crystal	case	theory	remark	result
a-SiBCN containing 8 at.% H (Si<sub>28</sub>B<sub>24</sub>N<sub>54</sub>C<sub>8</sub>H<sub>10</sub> cell)	reaction Si-C + HF → Si-F + H-C of one molecule with one Si-C bond, at one 1.9 Å bond picked for a low transition state, with the attacked Si bonded to 3 N and 1 C, and the leaving C to 2 B and 2 Si at angles of 91°, 109° and 118° to the bond, before the molecule comes	r2SCAN+rVV10	the glass is a bond-switching model	attacked-Si Bader charge 2.98 e; QTAIM charge of the leaving C atom -2.61 e
organosilicate glass (SiCOH) with one methyl group to each Si (modelled as Si22C22O33H66)	reaction Si-CH3 + H2O → Si-OH + CH4 of one molecule with one Si-CH3 bond, at one 1.85 Å bond picked for a low transition state, with the attacked Si bonded to 2 O and 2 C, and the leaving C to 3 H and 1 Si at angles of 111°, 111° and 113° to the bond, before the molecule comes	r2SCAN+rVV10	the glass is a bond-switching model	attacked-Si Bader charge 3.04 e; QTAIM charge of the leaving C atom -0.73 e
amorphous organosilicate dielectric (SiCOH) averaging 0.67 methyl groups per silicon atom (simulated as Si<sub>27</sub>C<sub>18</sub>O<sub>45</sub>H<sub>54</sub>)	reaction Si-CH3 + CH3OH → Si-OCH3 + CH4 of one molecule with one Si-CH3 bond, at one 1.84 Å bond picked for a low transition state and for a low product, with the attacked Si bonded to 3 O and 1 C, and the leaving C to 3 H and 1 Si at angles of 109°, 112° and 112° to the bond, before the molecule comes	r2SCAN+rVV10	the glass is a bond-switching model	attacked-Si Bader charge 3.16 e; QTAIM charge of the leaving C atom -0.72 e
a-SiC:H with 42 at.% H (modeled as Si<sub>40</sub>C<sub>44</sub>H<sub>60</sub>)	reaction Si-CH3 + HCl → Si-Cl + CH4 of one molecule with one Si-CH3 bond, at one 1.89 Å bond picked for a low product, with the attacked Si bonded to 4 C, and the leaving C to 3 H and 1 Si at angles of 104°, 109° and 122° to the bond, with the molecule beside it, before it reacts	r2SCAN+rVV10	the glass is a bond-switching model	attacked-Si Bader charge 2.78 e; QTAIM charge of the leaving C atom -0.71 e; net Bader charge on the reacting molecule's Cl -0.37 e; net atomic charge of the transferred H from Bader analysis 0.33 e
hydrogenated amorphous silicon carbonitride (a-SiCN:H, 39 at.% H, Si<sub>36</sub>N<sub>22</sub>C<sub>28</sub>H<sub>54</sub> cell)	reaction Si-N + CH3OH → Si-OCH3 + H-N of one molecule with one Si-N bond, at one 1.77 Å bond picked as typical, with the attacked Si bonded to 1 N and 3 C, and the leaving N to 3 Si at angles of 113° and 119° to the bond, in the product	r2SCAN+rVV10	the glass is a bond-switching model	attacked-Si Bader charge 2.87 e; QTAIM charge of the leaving N atom -2.09 e; net Bader charge on the reacting molecule's O -1.40 e; net atomic charge of the transferred H from Bader analysis 0.54 e
amorphous carbon-doped silicon oxide (SiCOH) with a methyl/Si molar ratio of one third (represented by Si<sub>30</sub>C<sub>10</sub>O<sub>55</sub>H<sub>30</sub>)	reaction Si-CH3 + H2 → Si-H + CH4 of one molecule with one Si-CH3 bond, precursor complex at one representative site, r(Si–C) = 1.83 Å, first shell of attacked Si: 3 O + 1 C, of leaving C: 3 H + 1 Si, at 110°, 111° and 112° from the C–Si bond	r2SCAN+rVV10	the glass is a bond-switching model	attacked-Si Bader charge 3.16 e; QTAIM charge of the leaving C atom -0.73 e; net atomic charge of the molecule's attacking H from Bader analysis 0.03 e; net atomic charge of the transferred H from Bader analysis -0.03 e
non-crystalline MgSiO<sub>3</sub>	reaction Si-O + H2O → Si-OH + H-O of one molecule with one Si-O bond, at one 1.62 Å bond picked as typical, with the attacked Si bonded to 4 O, and the leaving O to 1 Si and 2 Mg at angles of 98° and 130° to the bond, in the product	r2SCAN+rVV10	a learned potential made the glass; other bonds change too; the attacked bond doesn't fully break	attacked-Si Bader charge 3.23 e; QTAIM charge of the leaving O atom -1.52 e; net Bader charge on the reacting molecule's O -1.48 e; net atomic charge of the transferred H from Bader analysis 0.66 e
amorphous SiOC (9 at.% C, no H, modeled as Si<sub>42</sub>C<sub>10</sub>O<sub>64</sub>)	reaction Si-O + H2 → Si-H + H-O of one molecule with one Si-O bond, at one 1.68 Å bond picked for a low product, with the attacked Si bonded to 3 O and 1 C, and the leaving O to 2 Si at an angle of 125° to the bond, with the molecule beside it, before it reacts	r2SCAN+rVV10	the glass is a bond-switching model	attacked-Si Bader charge 3.14 e; QTAIM charge of the leaving O atom -1.62 e; net atomic charge of the molecule's attacking H from Bader analysis 0.00 e; net atomic charge of the transferred H from Bader analysis 0.00 e
amorphous SiO<sub>2</sub> with one OH group per six Si atoms (Si<sub>36</sub>O<sub>75</sub>H<sub>6</sub> model)	reaction Si-OH + HF → Si-F + H2O of one molecule with one Si-OH bond, at one 1.61 Å bond picked as typical, with the attacked Si bonded to 4 O, and the leaving O to 1 H and 1 Si at an angle of 124° to the bond, with the molecule beside it, before it reacts	r2SCAN+rVV10	the glass is a bond-switching model	attacked-Si Bader charge 3.27 e; QTAIM charge of the leaving O atom -1.48 e; net Bader charge on the reacting molecule's F -0.82 e; net atomic charge of the transferred H from Bader analysis 0.77 e
non-crystalline Si<sub>2</sub>N<sub>2</sub>O	reaction Si-N + HBr → Si-Br + H-N of one molecule with one Si-N bond, at one 1.75 Å bond picked as typical, with the attacked Si bonded to 2 O and 2 N, and the leaving N to 3 Si at angles of 131° and 132° to the bond, in the product	r2SCAN+rVV10	a learned potential made the glass	attacked-Si Bader charge 3.07 e; QTAIM charge of the leaving N atom -1.96 e; net Bader charge on the reacting molecule's Br -0.67 e; net atomic charge of the transferred H from Bader analysis 0.43 e
a-SiOCN containing 11 at.% H (Si<sub>40</sub>O<sub>40</sub>N<sub>18</sub>C<sub>10</sub>H<sub>14</sub> cell)	reaction Si-C + HF → Si-F + H-C of one molecule with one Si-C bond, at one 1.98 Å bond picked for a low transition state, with the attacked Si bonded to 2 O, 1 N and 1 C, and the leaving C to 2 H and 2 Si at angles of 97°, 109° and 140° to the bond, in the product	r2SCAN+rVV10	the glass is a bond-switching model	attacked-Si Bader charge 3.24 e; QTAIM charge of the leaving C atom -0.78 e; net Bader charge on the reacting molecule's F -0.85 e; net atomic charge of the transferred H from Bader analysis 0.06 e
non-crystalline Y<sub>2</sub>Si<sub>2</sub>O<sub>7</sub>	reaction Si-O + H2O → Si-OH + H-O of one molecule with one Si-O bond, at one 1.7 Å bond picked for a low product, with the attacked Si bonded to 4 O, and the leaving O to 2 Si and 1 Y at angles of 128° and 139° to the bond, with the molecule beside it, before it reacts	r2SCAN+rVV10	a learned potential made the glass; other bonds change too	attacked-Si Bader charge 3.23 e; QTAIM charge of the leaving O atom -1.65 e; net Bader charge on the reacting molecule's O -1.35 e; net atomic charge of the transferred H from Bader analysis 0.64 e